Calculated properties

[r²SCAN+rVV10] hydroxyl-terminated α-Al₂O₃(0001) at a bridging OH coverage of 15.3 nm⁻², C atom (in C6H15O3Si; bonded to 3 H and C; one of 3 alike) of the adsorbed product of the step O-H* + Si(OEt)4 → O-Si(OEt)3* + EtOH, coverage 0.73 per nm² (remark: the product may have lower forms): bond distance R(C–H) = 1.09 Å, d_C-C = 1.51 Å, vertical distance above the highest heavy atom of the adsorbate-free surface = 3.3 Å
[optB88-vdW//rev-vdW-DF2] reaction Ni(dmap)* → Ni(CH3N(CH3)CH2C(CH3)O)* + H* on Ni/Si-terminated NiSi(010) (axes b < a < c), dmap: 1-dimethylamino-2-propoxide (remark: the same calculation in rev-vdW-DF2 missed its lab check; the barrier may be too low, as DFT didn't follow the whole path): forward barrier E_a,fwd, referenced to the adsorbed reactant = 1.52 eV
[DFT (r2SCAN)] an O vacancy near the interface of SiO2 on the polar faces of GaN, 1.4 Å into the amorphous SiO2 from interface 2, the N face, (000-1), of GaN against SiO2, at a site bonded to 2 Si, Fermi level at the VBM of GaN, against O2 molecules (remark: one site in one model; not checked against measurements): E_f (q = +1) = 4.32 eV, E_f (q = 0) = 5.04 eV
[DFT (r2SCAN)] NiAl [Pm3̄m], suspended (110)-oriented film, 1.21 nm in thickness,, 6 atomic layers, with 8.6 N atoms/nm² adsorbed in an ordered layer on the top face (remark: not checked against measurements; the adsorbed layer is unstable against desorbing as molecules): adsorption energy per N atom relative to ½ N₂ (negative = bound, no ZPE) = 0.35 eV